Computed values

Formula	Symmetry	System	Functional	Ionization potential (IP) [eV]
(11-20)-oriented HgZnSeTe surface	R3m	4.4 Å film	HSE06	6.0
InTe	P63/mmc	sheet, 3 layers	PBE+D3(BJ)	4.9